Calculated properties

## the gas-phase dissociative electron attachment e⁻ + PdCp(allyl) → PdCp⁻ (rearranged) + allyl
CCSD(T)//ωB97X-D3(BJ) results
remark: not checked against measurements
thermodynamic threshold energy at 0 K: 1.93 eV

## the gas-phase dissociative ionization e⁻ + TeH(NEt2) → TeH⁺ + NEt2 + 2 e⁻
PBE0-D3(BJ)//ωB97X-D3(BJ) results
remark: not checked against measurements
thermodynamic threshold energy at 0 K: 10.62 eV